- polar orthorhombic (Pca21) Hf₀.₅Zr₀.₅O₂ with Ta on 3.12% of the cation sites and N on 1.56% of the anion sites, stress-free, one quasi-random Zr16Hf15TaO63N cell: HSE06 mean static permittivity (at fixed strain) 23.1, static permittivity along the long axis a (at fixed strain) 19.9, static permittivity along b (at fixed strain) 25.0, static permittivity along the polar axis c (at fixed strain) 24.6
- non-crystalline In-Zn oxide of metal composition In:Zn = 1:2, In atom (neighbours O at 2.15, 2.18, 2.21, 2.25, 2.25 and 2.25 Å; nearest metal Zn at 2.98 Å; 3.53 Å from the defect) at an O vacancy (charge +1; the missing O was bonded to 2 In and 2 Zn; nearest metals In at 1.8 Å, Zn at 2.0 Å, In at 2.6 Å, Zn at 3.0 Å and Zn at 3.0 Å): LAK on r2SCAN geometries (remark: not checked against measurements; a learned potential made the glass; the isotropic part lacks core polarization; this form is never the stable one in HSE06) isotropic ¹¹⁵In hyperfine coupling -40.4 MHz, principal ¹¹⁵In hyperfine value (smallest in size) -39.2 MHz, principal ¹¹⁵In hyperfine value (middle in size) -40.7 MHz, principal ¹¹⁵In hyperfine value (largest in size) -41.4 MHz
- Mo(110), with half a layer of O in threefold hollows (2×1), O atom (bonded to H and C, and to 2 Mo of the surface) of intact adsorbed iPrOH, coverage 0.89 per nm²: r2SCAN+rVV10 bond length O-H 0.97 Å, bond length O-C 1.49 Å, shortest bond length O-Mo (to the surface) 2.35 Å, longest bond length O-Mo (to the surface) 2.42 Å, height above the adsorbate-free surface's top heavy atom 0.9 Å
- diamond cubic silicon, sulfur–carbon defect pair (S_{Si}–Cᵢ), net spin 1 μB at charge +1 and 0 μB at charge 0: DD-r2SCAN (remark: the same atoms are lower as another defect) transition level above valence band (+1/0) 0.17 eV, transition level below conduction band (+1/0) 0.97 eV
- Co thermal ALD on Co(0001) with Co(CO)₃(NO) as the precursor and H₂O as the co-reactant, doses: 10 Pa for 2 s then 100 Pa for 10 s, with 5 s purges: a mean-field microkinetic model on optB88-vdW//rev-vdW-DF2 (worse than guessing on published processes) (remark: this model missed its lab check; the model has no sink for the precursor's carbon, so any that stays limits growth; no growth of Co, with solid CoN (which is unstable to its elements at 300 °C, and so stands for an impure film) favoured; that may be false, as this functional puts deposition too far uphill) net Co growth per cycle (100 °C) 0.00 atoms/nm²
- InGaZnO4 in P2/m, Rh on Ga's site, with its cations ordered, net spin 0 μB at charge +2 and 1 μB at charge +1: HSE06 transition level above valence band (+2/+1) 0.61 eV, transition level below conduction band (+2/+1) 2.41 eV
- ZrO₂ + 6.25 at.% Y (cation basis), orthorhombic Pbca, antipolar, with 1.56% of O sites empty to balance the dopant charge, clamped to the polar phase's (111) plane at +1% biaxial strain, in its own lowest orientation, one quasi-random Zr30Y2O63 cell: LDA (remark: not checked against measurements) energy relative to the polar Pca21 film -7.0 meV per formula unit
- amorphous HfO2 with 6.7 OH per nm², reaction O-H* + Hf(NEtMe)4 → O-Hf(NEtMe)3* + HNEtMe (Hf(NEtMe)4 = tetrakis(ethylmethylamido)hafnium) at a full inhibitor layer of acetylacetone (enol) (bound by Hacac + OH* → C5H7O2* + H2O; 3.3 per nm²), 1.19 nm² cell, gas at 10 Pa: transition-state theory on HSE06-D3(BJ)//r2SCAN+rVV10 (remark: not checked against measurements; a surface atom is drawn up, over an unknown barrier; an unconfirmed saddle; crowded by its periodic images; one patch of a glass that a learned potential made; with estimated vibrations) Arrhenius activation energy of the reaction from the adsorbed state (250 °C) 2.07 eV, log10 of the rate constant of the reaction from the adsorbed state in s⁻¹ (250 °C) -10.5
- ordered Hf₀.₅Zr₀.₅O₂ in Pc, substitutional platinum on the hafnium site, polar orthorhombic phase, Hf and Zr in alternate (001) planes, charge -2, atom: Zr with 7 O at 2.04 to 2.33 Å and 1 Pt at 2.86 Å, 2.9 Å from the defect: r2SCAN ΔSCF (remark: such values missed their lab check, which had only other elements) core-level Zr 3d binding-energy shift (relative to the perfect crystal) -0.35 eV, initial-state part of the Zr 3d shift (relative to the perfect crystal) -0.21 eV, final-state (screening) part of the Zr 3d shift (relative to the perfect crystal) -0.14 eV
- bare Au(111) surface, ordered monolayer of the alkyne C10H18 (R-C≡CH → RCC* + ½ H2, R = octyl): rev-vdW-DF2 (remark: this kind of calculation missed its lab check; without the herringbone reconstruction) packing density with the lowest energy per molecule (out of 3.92, 4.58 and 5.49) 4.58 molecules/nm²
- WC in P-6m2, randomly placed O atoms on C sites, 5.9 per 100 lattice sites, or 12% of the C sites: r2SCAN on PBEsol geometries density of states at the Fermi level 0.22 states/(eV atom)
- amorphous indium gallium zinc oxide with an atomic ratio of In:Ga:Zn = 2:3:1, In atom (bonded to 5 O and 1 H; to 6 O without the defect; 1.97 Å from the defect) at an O vacancy holding two H (charge +2; as one H on metal and a hydroxyl; the missing O was bonded to 1 In and 2 Ga; nearest metals Ga at 2.0 Å, In at 2.0 Å, Ga at 2.5 Å, Zn at 3.5 Å and Ga at 3.5 Å): r2SCAN (remark: such values missed their lab check, which had only other elements; a learned potential made the glass) quadrupole coupling C_Q of ¹¹⁵In 210 MHz, field-gradient asymmetry η 0.48
- substitutional P on the Cu sublattice at the Σ5 (310)/[001] STGB in θ-CuAl₂, one solute atom per 0.91 nm²: RPBE (remark: not checked against measurements) Rice-Wang change in the work of separation per solute atom (negative if embrittling) (solute left where the cleavage finds it) -0.60 eV
- aqueous species TeO₂(OH)₂²⁻, seesaw, singlet: B3LYP-D4/C-PCM with no outer waters bond length from Te to oxo 1.891 Å, bond length from Te to hydroxide 2.196 Å
- W in place of one Ti atom 1.8 Å below the Si-terminated C54-TiSi2(111) surface, axes a < b < c: BEEF-vdW on rescaled rev-vdW-DF2 geometries (remark: the same calculation in rev-vdW-DF2 missed its lab check on pure metals; the clean surface is partly reconstructed) substitution energy (W taken from solid W, Ti returned to solid Ti) 1.15 eV, segregation energy (from the like site 4.7 Å deep, negative if this site is favored) 0.42 eV
- non-crystalline In-Ga oxide of metal composition In:Ga = 3:1, O atom (bonded to 2 In and 1 Ga; 3.19 Å from the defect) (the lower in coupling of 2 such) at an O vacancy (charge 0; the missing O was bonded to 3 In and 1 Ga; nearest metals In at 1.9 Å, In at 2.2 Å, In at 2.5 Å, Ga at 3.1 Å and Ga at 3.5 Å): HSE06 on r2SCAN geometries (remark: such values missed their lab check; a learned potential made the glass; it may ionize in a larger cell; includes a lasting rearrangement of the glass) quadrupole coupling C_Q of ¹⁷O 4.89 MHz
- gaseous NbBr5, 10 Pa in 100 Pa of N2: unimolecular rate theory on ωB97M-V//PBE0-D3(BJ) (remark: this method missed its lab check on main-group rates; unsure, as CCSD(T) disagrees) log10 of an upper bound on the total one-step unimolecular decomposition rate in s⁻¹ (100 °C) -8.2, log10 of an upper bound on the total one-step unimolecular decomposition rate in s⁻¹ (200 °C) -3.3, log10 of an upper bound on the total one-step unimolecular decomposition rate in s⁻¹ (300 °C) -0.4, log10 of an upper bound on the total one-step unimolecular decomposition rate in s⁻¹ (400 °C) 1.4, temperature at which an upper bound on the total one-step unimolecular decomposition rate reaches 0.01 s⁻¹ 240 °C
- gaseous WCl5(NHMe), name: pentachloro(methylamido)tungsten: ωB97X-D3(BJ) Hirshfeld charge on the W atom 0.59 e, least positive Hirshfeld charge on one Cl atom -0.15 e, most positive Hirshfeld charge on one Cl atom -0.08 e, Hirshfeld charge on the methylamido ligand 0.06 e
- β-silicon nitride, antisite nitrogen on the silicon sublattice, net spin 1 μB at charge -2 and 0 μB at charge -3: HSE06 (remark: such values missed their lab check) relaxation energy (charge -2, from the geometry of charge -3) 1.99 eV, Huang Rhys factor (charge -2, from the geometry of charge -3) 35, effective phonon energy (charge -2, along the -2/-3 configuration coordinate) 53 meV, relaxation energy (charge -3, from the geometry of charge -2) 1.74 eV, Huang Rhys factor (charge -3, from the geometry of charge -2) 24, effective phonon energy (charge -3, along the -2/-3 configuration coordinate) 68 meV
- zinc-blende Si₀.₅Ge₀.₅, substitutional palladium on the silicon site, an ordered alloy, net spin 1 μB at charge +1 and 0 μB at charge 0: r2SCAN (remark: the same atoms are lower as another defect; the spin is unsure; such barriers missed their lab check, and real ones can be far lower) Marcus capture barrier (hole capture at charge 0) 0.01 eV
- amorphous indium gallium zinc oxide with an atomic ratio of In:Ga:Zn = 4:1:1, O atom (bonded to 3 In and 1 Zn; 3.55 Å from the defect) at interstitial H (charge -1; as a hydroxyl; nearest metals In at 2.4 Å, Zn at 2.5 Å, In at 2.5 Å, In at 2.8 Å and In at 2.9 Å): HSE06 on r2SCAN geometries (remark: such values missed their lab check; a learned potential made the glass; metals trap two of the electrons, and in HSE06 such forms are almost never as stable as charge +1; includes a lasting rearrangement of the glass) quadrupole coupling C_Q of ¹⁷O 2.65 MHz
- wz-AlN with a cation-site Gd concentration of 8.33%, (0001) film at +3% biaxial strain, one quasi-random Al44Gd4N48 cell: r2SCAN+rVV10 volume per cation site 22.72 Å³, c/a ratio 1.509, mean internal parameter u 0.3937, mean in-plane stress (positive if tensile) 11.1 GPa
- hydrogenated amorphous silicon carbonitride (a-SiCN:H, 21 at.% H, Si₄₆N₃₂C₂₆H₂₈ cell), one Ne atom, at one cell's bottleneck, in a ring of 6 Si, 3 C and 3 N atoms, centred 0.69 Å from the nearest atom of the undisturbed glass, closest contact Ne to H 2.15 Å, at the transition state: r2SCAN+rVV10 (remark: the glass is a bond-switching model; bonds of the glass change) Bader charge of Ne -0.07 e, largest displacement of an atom of the glass 1.70 Å, strain energy of the glass 0.83 eV, strain energy that stays once the gas is removed 0.35 eV
- TiN/a-ZrO₂/TiN metal–insulator–metal (MIM) stack with (001) electrode faces, interface 1: PBEsol (remark: one small model of the interface; the same calculation in HSE06 failed its lab check on electron barriers) hole barrier from the Fermi level to the oxide's VBM 2.83 eV